When Ba3As2P in P-62m is calculated with HSE06 hybrid DFT, the calculated maximum gap around the Fermi energy is 0.988 eV and the calculated energy gap between occupied and unoccupied states is 0.988 eV. We ran GW (G₀W₀@r2SCAN) on a Be-on-C substitution in C₂Mg in P4₂/mnm (1 out of 32) and found that its calculated maximum gap around the Fermi energy is 3.107 eV and its calculated energy gap between occupied and unoccupied states is 3.107 eV.